{"compound": "W(110) (clean surface)", "system": "reaction Zr(NMe2)4 → C8H23N4Zr* + H* (by C-H scission; Zr(NMe2)4 = tetrakis(dimethylamido)zirconium) at a full inhibitor layer of acetylacetone (enol) (bound by Hacac → C5H7O2* + ½ H2; 2.7 per nm²), less one molecule per cell,, A = 1.48 nm², P = 10 Pa", "method": "transition-state theory on optB88-vdW//r2SCAN+rVV10", "remark": "not checked against measurements; with estimated vibrations", "Arrhenius activation energy of the reaction from the adsorbed state at 250 °C [eV]": 0.33, "log10 of the surface reaction rate constant relative to the adsorbed state, k in s⁻¹, T = 250 °C": 9.9, "base-10 logarithm of the reverse rate coefficient in s⁻¹ at 250 °C": 3.1, "log10 of the reaction probability per surface collision at 250 °C": -5.6}
{"compound": "a-InGaZnO4 (cooling rate 270 K/ps)", "system": "O atom (neighbours Zn at 1.89 Å (which has 4 O), Zn at 2.00 Å (4 O), Zn at 2.02 Å (4 O), In at 2.23 Å (6 O)), melt-quench model no. 1, without defects, 1 eV smearing, energy calibration from the experimental ZnO peak position", "method": "r2SCAN with a full core hole", "remark": "such values missed their lab check; a learned potential made the glass", "O K-edge onset energy (σ = 0.25 Mb) [eV]": 532.19, "center of gravity of the O K-edge absorption from 528 to 548 eV [eV]": 538.45, "oxygen K-edge absorption peak energy (1st of 3 peaks) [eV]": 535.2, "E_peak (O K-edge XAS, 2nd of 3 peaks) [eV]": 538.8, "photon energy at the 3rd of 3 O K-edge absorption maxima [eV]": 546.5}
{"compound": "Si (silicon)", "system": "interstitial manganese (Mn_i), charge +2, spin 5/2, about Td symmetry, nucleus: Mn with 10 Si at 2.48 to 2.77 Å, part of the defect and with the most spin", "method": "PBEsol on HSE06 geometries", "Voronoi spin population of the atom [electrons]": 3.255}
{"compound": "an isolated pair of neutral Fe and In atoms", "system": "lowest electronic state found, relative to the separate atoms", "method": "scalar-relativistic MP2", "remark": "not checked against measurements; less sure, as one determinant describes the pair poorly", "interaction energy at a separation of 1.2 Å [eV]": 64.71, "interaction energy at a separation of 1.3 Å [eV]": 44.01, "interaction energy at a separation of 1.5 Å [eV]": 18.62, "interaction energy at a separation of 1.6 Å [eV]": 11.18}
{"compound": "GaP (gallium phosphide)", "system": "oxygen at the phosphorus position (O_P), q = -1, defect density 1×10²⁰ cm⁻³, without phonon-carrier scattering", "method": "HSE06 (partly with r2SCAN force constants) + T-matrix and Boltzmann transport", "remark": "the same calculation in r2SCAN missed its lab check on dopants that give free carriers; the defect's scattering is probably a little low; from a small supercell, whose images affect the defect strongly", "lattice thermal conductivity κ_L at room temperature for a boundary mean free path of 20 nm [W/m·K]": 6.00, "lattice thermal conductivity κ_L at room temperature for a boundary mean free path of 100 nm [W/m·K]": 12.3, "lattice thermal conductivity κ_L at room temperature for a boundary mean free path of 1000 nm [W/m·K]": 22.8}
{"compound": "bare CoSi2(111), ending in a Si-Co-Si trilayer", "system": "Al atom (bonded to 2 C and Cl, and to Co of the surface) of intact adsorbed AlMe2Cl, coverage 0.91 per nm²", "method": "r2SCAN ΔSCF on r2SCAN+rVV10 geometries", "remark": "its lab check passed, but had no case like this; its calibration, in a metal, may not carry over; at best metastable, as a reacted form is lower", "binding energy of the Al 2p3/2 photoemission line (zero at the Fermi level, calibrated using one measured line) [eV]": 72.47}
{"compound": "monolayer PtSe2 on monolayer HfS2 in antiparallel AbC AcB stacking", "system": "stacking listed bottom to top, anions in uppercase, layers strained to a common in-plane lattice constant", "method": "optB86b-vdW", "remark": "not checked against measurements", "valence-band maximum (VBM) vs. vacuum above the slab [eV]": -5.705, "E_CBM w.r.t. the vacuum above the top surface [eV]": -5.275}
{"compound": "baddeleyite-type hafnia", "system": "nitrogen at the oxygen position complexed with an oxygen-site vacancy (N_O–V_O), charge +1, on the O site with 3 Hf at 2.04 to 2.14 Å and the O site with 4 Hf at 2.14 to 2.25 Å, atom: O with 4 Hf at 2.02 to 2.29 Å, 4.1 Å from the defect", "method": "r2SCAN meta-GGA", "QTAIM atomic charge of O in the ground state [e]": -1.32, "Bader charge difference Δq of O (defective minus pristine crystal) [e]": 0.03}
{"compound": "Si2N2O in non-crystalline form", "system": "reaction Si-O + HBr → Si-Br + H-O of one molecule with one Si-O bond, at the product geometry following scission of a representative 1.64 Å bond in a 126° Si–O–Si linkage, attacked Si originally attached to 1 O and 3 N, leaving-group O to 2 Si", "method": "r2SCAN+rVV10", "remark": "a learned potential made the glass; other bonds change too", "distance of the departing oxygen atom from the attacked silicon atom [Å]": 3.73, "distance from the molecule-derived Br to the attacked Si site [Å]": 2.30, "r(Br_mol···H_transferred) [Å]": 2.75, "distance d(O–H) between the leaving and transferred atoms [Å]": 0.97}
{"compound": "NH3-aided aqueous reaction of water with the GeO2 model cluster Ge(OH)3-OGe(OH)3 that breaks the Ge–O bond", "system": "3 additional explicit water molecules, 1 M etchant, associative mechanism", "method": "PBE0-D3(BJ)/SMD//B3LYP-D4", "remark": "this method missed its lab check", "ΔG‡ at 25 °C (maximum rise in G from the reactants or any prior minimum) [kJ mol⁻¹]": 31.1, "common logarithm of the transition-state theory (TST) rate per bond per second in 1 molar etchant at 25 °C": 7.3}
{"compound": "single vanadium adatom on a suspended hexagonal SiO2 bilayer without defects", "method": "rev-vdW-DF2 on r2SCAN+rVV10 geometries", "remark": "not checked against measurements", "out-of-plane migration barrier through the layer from the landing site [eV]": 0.43}
{"compound": "ionizing electron–Ni(CO)2(PF3) collision producing Ni(CO)(PF3) + CO⁺ + 2e in the gas phase", "method": "ωB97M-V//ωB97X-D3(BJ)", "remark": "not checked against measurements", "0 K thermochemical threshold energy [eV]": 15.63}
{"compound": "atomic F adsorbed on Mo(110) precovered with 10.7 C per nm²", "system": "1.12 nm² cell", "method": "r2SCAN+rVV10//rev-vdW-DF2", "remark": "the same calculation in rev-vdW-DF2 missed its lab check on clean surfaces; the surface itself rearranges; the layer rearranges into a lower form than its reference; may include a further rebuilding of the surface", "adsorbate binding energy (negative = attractive) [eV]": -5.61, "change in adsorption energy relative to the clean surface (positive = weaker binding) [eV]": -0.47}
{"compound": "Ba-doped tetragonal (P42/nmc) HfO2 with Ba on 3.12% of cation sites and compensating vacancies on 1.56% of O sites", "system": "polar-phase (001) in-plane lattice, ε_∥ = +2%, this phase in its lowest-energy epitaxial orientation, single quasirandom Hf31BaO63 supercell", "method": "r2SCAN+rVV10", "remark": "not checked against measurements; the tetragonal cell is distorted, and is tetragonal only on average", "average high-frequency dielectric constant ε_∞": 4.66}
{"compound": "gaseous ZnCl2 in the saturated vapor over solid ZnCl2", "system": "framework structure, space group P21/c, 12 formula units per primitive cell", "method": "PBE0-D4//rev-vdW-DF2", "remark": "the same calculation in rev-vdW-DF2 missed its lab check on differences between like compounds; melting and decomposition are ignored", "equilibrium mole fraction at the temperature corresponding to a vapor pressure of 1 mmHg": 0.99}
{"compound": "porous OSG (SiCOH) with CH3/Si = 2/3 (Si27C18O45H54 cell)", "system": "reaction Si-O + HBr → Si-Br + H-O of one molecule with one Si-O bond, scission of a representative 1.62 Å bond, with 4 O around the attacked silicon and 2 Si subtending 141° at the leaving oxygen", "method": "PBE0-D3(BJ) on r2SCAN+rVV10 geometries", "remark": "barely checked against measurements; the glass is a bond-switching model; probably about 0.2 eV too low, to judge by coupled cluster on molecules", "transition-state energy relative to the gas-phase molecule and pristine glass [eV]": 1.16, "E_TS − E(lowest state of the molecule beside the bond) [eV]": 1.53}
{"compound": "cubic RuAl (ruthenium aluminide)", "space_group": "Pm-3m", "system": "isolated 0.63 nm thick (110) slab, 3 monolayers, 300 K, transport along [1-10]", "method": "RPBE on rescaled r2SCAN geometries", "remark": "not checked against measurements", "ballistic conductance per unit width for a Fermi level shift of -0.2 eV [G₀/nm]": 7.51, "ballistic conductance per unit width for a Fermi level shift of -0.1 eV [G₀/nm]": 7.17, "ballistic conductance per unit width for a Fermi level shift of +0.1 eV [G₀/nm]": 7.23, "ballistic conductance per unit width for a Fermi level shift of +0.2 eV [G₀/nm]": 6.85}
{"compound": "amorphous oxide of In and Ga in the atomic ratio 1:1", "system": "In atom (neighbours O at 2.03, 2.06, 2.06 and 2.09 Å; nearest metal Ga at 3.25 Å; 2.54 Å from the defect) at interstitial H (charge 0; as H on metal; nearest metals In at 1.9 Å, Ga at 2.3 Å, In at 2.5 Å, Ga at 2.9 Å and In at 3.1 Å)", "method": "r2SCAN meta-GGA", "remark": "a learned potential made the glass; the structure isn't a minimum in HSE06; this form is never the stable one in HSE06", "integrated s spin density within the atom's PAW sphere [electrons]": -0.004, "p-orbital spin population in the atom's PAW sphere [electrons]": -0.004, "local d spin magnetization in the PAW sphere [electrons]": 0.000}
{"compound": "otherwise H-covered Si(001)-2×1", "system": "reaction Si2H6(g) → SiH3* + SiH3* (dissociative adsorption; SiH3 goes to the Si atom and SiH3 to the C atom) at the two atoms of one dimer (bare Si and bare C), 2.36 nm² cell", "method": "transition-state theory on HSE06-D3(BJ)//r2SCAN+rVV10", "remark": "r2SCAN+rVV10 missed its lab check on barriers", "log10 r (r in s⁻¹ per free site), from the gas phase at 1 Torr and 400 °C": 3.1, "log10 r (r in s⁻¹ per free site), from the gas phase at 1 Torr and 600 °C": 2.8, "log10 r (r in s⁻¹ per free site), from the gas phase at 1 Torr and 800 °C": 2.6, "log10 r (r in s⁻¹ per free site), from the gas phase at 1 Torr and 1000 °C": 2.5, "base-10 logarithm of the rate constant (s⁻¹) at 400 °C, with the adsorbed state as the initial state": 9.0, "base-10 logarithm of the rate constant (s⁻¹) at 600 °C, with the adsorbed state as the initial state": 9.6}
{"compound": "substitutional F at the O site in a-InGaZnO with In:Ga:Zn = 1:1:2", "system": "O site originally coordinated by Ga (1.90 Å), two Zn (2.08 and 2.25 Å) and In (2.09 Å)", "method": "HSE06 (relaxed in HSE06)", "remark": "a learned potential made the glass; not checked against measurements; one site in one model; the ion has left its site, so it's more like an interstitial near a neutral vacancy; includes a lasting rearrangement of the glass", "(+/-) transition level below the conduction band [eV]": -0.20}
{"compound": "H loss from cyclo[CCHCHCHCHCH]* to the surface, giving cyclo[CCCHCHCHCH]* + H*, on Rh(111)", "method": "r2SCAN+rVV10//rev-vdW-DF2", "remark": "not checked against measurements; the slab's lower magnetic state isn't used", "ΔE_r (each adsorbed species calculated separately) [eV]": 0.47}
{"compound": "gaseous RuCl(CO)4", "system": "name: tetracarbonylchlororuthenium", "method": "ωB97X-D3(BJ)", "E_ZPE [eV]": 0.936}
{"compound": "bare Co(0001) slab", "system": "surface Co atom (bonded to 9 Co, and to C of the adsorbate; 0.1 Å above the adsorbate-free surface's top heavy atom) beside reacted MgCp2 (split into C5H5Mg (on Co) and C5H5 (on Co)), at a coverage of 1.19/nm²", "method": "r2SCAN ΔSCF on r2SCAN+rVV10 geometries", "remark": "its lab check passed, but had no case like this; its calibration, in a metal, may not carry over; other products may be lower; about the mean of a spin-split line", "binding energy of the Co 2p3/2 photoemission line (zero at the Fermi level, calibrated using one measured line) [eV]": 778.38}
{"compound": "an isolated pair of neutral Na and Ga atoms", "system": "lowest electronic state found, relative to the separate atoms", "method": "scalar-relativistic LDA", "remark": "not checked against measurements", "interaction energy at a separation of 0.15 Å [eV]": 11341.2, "interaction energy at a separation of 0.2 Å [eV]": 6516.4, "interaction energy at a separation of 0.25 Å [eV]": 4159.9, "interaction energy at a separation of 0.3 Å [eV]": 2725.1, "interaction energy at a separation of 0.35 Å [eV]": 1840.9, "interaction energy at a separation of 0.4 Å [eV]": 1284.2}